Simulation summary

Task: estimate the r2SCAN result for zirconia [Pnma, #62] (temperature: 600 K).
Answer: median free path (heat carriers) 14 nm, median speed (heat carriers) 3.7 km/s and median lifetime (heat carriers) 3.4 ps

Q: What does r2SCAN give for BaAg2MgV2O8 [P-3, #147]?
A: The highest phonon frequency is 930 cm-1 and the highest longitudinal phonon frequency at gamma is 930 cm-1.

Q: What does HSE06 give for α-Cs3Sb2Cl9 [P-3m1]?
A: The electronic permittivity is 3.49, the refractive index is 1.87, the birefringence is 0.010, the reflectance below the gap is 0.092 and the electronic polarisability is 48.6 Å³ per formula unit.

Q: What does r2SCAN give for CrB-type nickel monoboride (temperature: 300 K)?
A: The cubic forces at classical thermal displacements percent of harmonic is 16, the four phonon percent of heat carrying phonons scattering is 9 and the tunnelling percent of conductivity is 0.00.